First-principles data

## reaction Ru(C2H5)Cp(CO)2* → Ru(C2H5)(CO)2* + (Cp)* on Ru(10-11)
RPBE//rev-vdW-DF2 results
remark: DFT didn't follow the whole path
activation barrier from the adsorbed reactant: 0.28 eV
energy of the transition state relative to the gas-phase reactant: -0.45 eV

## surface reaction SiH3N(C(CH3)(NCH(CH3)2))(CH(CH3)2)(ads) → iPr-amd(ads) + SiH3(ads) on the Ni/Si termination of NiSi(111), iPr-amd: N,N'-diisopropylacetamidinate
optB88-vdW//rev-vdW-DF2 results
remark: the same calculation in rev-vdW-DF2 missed its lab check; a lower, chelated state may have been missed
activation barrier from the adsorbed reactant: 0.79 eV

## POF3(ads) → PF3(ads) + O(ads) on the Pt(111) surface
r²SCAN+rVV10//rev-vdW-DF2 results
remark: the same calculation in rev-vdW-DF2 missed its lab check; the barrier may be too low, as DFT didn't follow the whole path
activation barrier from the adsorbed reactant: 0.58 eV
energy of the transition state relative to the gas-phase reactant: 0.12 eV

## dissociation of surface-bound cyclo[CH2CH2CH2CH2CH2] into cyclo[CH2CH2CH2CH2CH]* and H* on Mo5Si3(110) terminated by Si
rev-vdW-DF2 results
remark: this method missed its lab check
activation barrier from the adsorbed reactant: 1.01 eV
energy of the transition state relative to the gas-phase reactant: 0.55 eV

## CF2C(O)CHC(CF)O* → CC(O)CHC(CF2)O* + F*, Al/Cu-terminated η2-CuAl(001), axes b < c < a
rev-vdW-DF2 results
remark: this method missed its lab check
activation barrier from the adsorbed reactant: 0.40 eV

## decomposition of Co(CO)4* to Co(CO)3* + CO* on H-covered Al/Co-terminated CoAl(110) at 4.4 H/nm², 0.91 nm² cell
RPBE//rev-vdW-DF2 results
remark: it may split as it lands
activation barrier from the adsorbed reactant: 0.04 eV

## reaction RhCl3* → RhCl2* + Cl* on Si-terminated MnP-type RhSi(011) (axes b < a < c) precovered with 20.2 Rh per nm², 1.58 nm² cell
r²SCAN+rVV10//rev-vdW-DF2 results
remark: the same calculation in rev-vdW-DF2 missed its lab check on clean surfaces' barriers; an adsorbed state may be short-lived; it may split as it lands; the saddle is mainly another motion than the bond's breaking
activation barrier from the adsorbed reactant: 0.23 eV

## bond cleavage in CH3OH* to yield CH2OH* and H* on Mo(110) with an acetylacetonate adlayer of 2.3 ligands nm⁻², 1.75 nm² cell, acac: acetylacetonate
r²SCAN+rVV10//rev-vdW-DF2 results
remark: the same calculation in rev-vdW-DF2 missed its lab check on clean surfaces' barriers; the layer has a lower arrangement that the search missed; the barrier may be too high, as the path starts above the reactants' lowest state
activation barrier from the adsorbed reactant: 1.13 eV
reverse activation barrier from the separately adsorbed products: 1.49 eV

## surface reaction CCHC(ads) → CHC(ads) + C(ads) on nitrogen-covered Rh(111) (6.0 N atoms/nm²), 1.01 nm² cell
RPBE//rev-vdW-DF2 results
remark: the layer has a lower arrangement that the search missed
activation barrier from the adsorbed reactant: 1.58 eV
reverse activation barrier from the separately adsorbed products: 0.81 eV
energy of the transition state less that on the clean surface, both relative to the gas: 1.36 eV

## Si3H8(ads) → SiH3SiH2SiH2(ads) + H(ads) on Si-terminated CoSi2(111), iPr-dad-precovered at 0.7 nm⁻², 1.49 nm² cell, iPr-dad: 1,4-diisopropyl-1,4-diazabutadiene
RPBE//rev-vdW-DF2 results
remark: the reactant is unbound in this method, so this means little
activation barrier from the adsorbed reactant: 0.63 eV

## SiCl4* → SiCl3* + Cl* on Co/Si-terminated CoSi(100) with 3.2 Me-amd per nm², 1.56 nm² cell, Me-amd: N,N'-dimethylacetamidinate
optB88-vdW//rev-vdW-DF2 results
remark: the same calculation in rev-vdW-DF2 missed its lab check on clean surfaces' barriers; the layer has a lower arrangement that the search missed; the barrier may be too low, as DFT didn't follow the whole path; a lower path may have been missed
activation barrier from the adsorbed reactant: 0.34 eV

## surface reaction Si3H8* → SiH3SiH2SiH2* + H* on silicon-terminated tetragonal MoSi2(112) precovered with 9.7 CO/nm², 1.24 nm² cell
RPBE//rev-vdW-DF2 results
remark: the surface itself rearranges; the layer rearranges into a lower form than its reference; the layer has a lower arrangement that the search missed; counts from the reactant's rearranged layer; the top may be too high, as its layer is in a higher form than the reactant's; may include a further rebuilding of the surface; the reactant is unbound in this method, so this means little; the top lies below the separated reactants or products
activation barrier from the adsorbed reactant: 1.37 eV

## reaction cyclo[CCCCHCH]* → CCHCHCC* on Al-terminated D023-ZrAl3(110)
r²SCAN+rVV10//rev-vdW-DF2 results
remark: the same calculation in rev-vdW-DF2 missed its lab check
activation barrier from the adsorbed reactant: 0.97 eV

## CHCCHCHC* → CHCCH* + CHC* on the N-terminated ε-TaN(10-11) surface
optB88-vdW//rev-vdW-DF2 results
remark: the same calculation in rev-vdW-DF2 missed its lab check; the barrier may be far too high, as the path may not begin at the reactant's lowest pose
activation barrier from the adsorbed reactant: 1.03 eV

## reaction Cu(acac)2* → Cu(CH3C(O)CHC(CH2)O)(acac)* + H* on Al-terminated θ-CuAl2(001), acac: acetylacetonate
optB88-vdW//rev-vdW-DF2 results
remark: the same calculation in rev-vdW-DF2 missed its lab check; the surface itself rearranges; it probably has a faster way to split
activation barrier from the adsorbed reactant: 1.16 eV

## decomposition of SiHCl3* to SiCl3* + H* over silicon-terminated TaSi2(10-12) with preadsorbed fluorine (15.7 atoms/nm²), 1.53 nm² cell
rev-vdW-DF2 results
remark: this method missed its lab check on clean surfaces' barriers; the surface itself rearranges; the layer rearranges into a lower form than its reference; the layer has a lower arrangement that the search missed; counts from the reactant's rearranged layer; the top may be too high, as its layer is in a higher form than the reactant's; the search may have missed a lower arrangement of the layer; may include a further rebuilding of the surface
activation barrier from the adsorbed reactant: 2.05 eV

## decomposition of TaF5* to TaF4* + F* over aluminum-terminated Al3Ta(110) with preadsorbed tantalum (17.9 atoms/nm²), 1.4 nm² cell
r²SCAN+rVV10//rev-vdW-DF2 results
remark: the same calculation in rev-vdW-DF2 missed its lab check on clean surfaces' barriers; an adsorbed state may be short-lived; it may split as it lands
activation barrier from the adsorbed reactant: 0.24 eV

## the reaction Ni(tmeda)* → Ni* + tmeda* on Al-terminated NiAl(100), tmeda: tetramethylethylenediamine
RPBE//rev-vdW-DF2 results
activation barrier from the adsorbed reactant: 0.65 eV

## AlCl3* → AlCl2* + Cl* on Al/Sc-terminated Al3Sc(111) with 2.5 Me-amd per nm², 2.03 nm² cell, Me-amd: N,N'-dimethylacetamidinate
rev-vdW-DF2 results
remark: this method missed its lab check on clean surfaces' barriers; the layer rearranges into a higher form than its reference, and a lower one may exist; the saddle has no imaginary mode on a rigid slab
activation barrier from the adsorbed reactant: 0.43 eV

## Ir(CH2CHCHCH2)(ads) → Ir(ads) + CH2CHCHCH2(ads) on Ir(100)
optB88-vdW//rev-vdW-DF2 results
remark: the same calculation in rev-vdW-DF2 missed its lab check
activation barrier from the adsorbed reactant: 0.98 eV

## SiF* → F* + Si* step on HfSi(210) terminated by Si (axes b < c < a)
rev-vdW-DF2 results
remark: this method missed its lab check
activation barrier from the adsorbed reactant: 0.17 eV

## reaction H2* → 2 H* on Al-terminated γ-TiAl(110) precovered with 11.0 Cl per nm², 1.37 nm² cell
optB88-vdW//rev-vdW-DF2 results
remark: the same calculation in rev-vdW-DF2 missed its lab check on clean surfaces' barriers; the surface itself rearranges; the layer rearranges into a lower form than its reference; the layer has a lower arrangement that the search missed; the barrier may be too high, as the path starts above the reactants' lowest state; counts from the reactant's rearranged layer; the top may be too high, as its layer is in a higher form than the reactant's; may include a further rebuilding of the surface; the layer is metastable; the saddle is mainly another motion than the bond's breaking
activation barrier from the adsorbed reactant: 1.77 eV

## reaction Ru(acac)2(CO)* → Ru(acac)(CO)* + acac* on Al/Ru-terminated RuAl(110), acac: acetylacetonate
r²SCAN+rVV10//rev-vdW-DF2 results
remark: the same calculation in rev-vdW-DF2 missed its lab check; the slab's lower magnetic state isn't used
activation barrier from the adsorbed reactant: 0.36 eV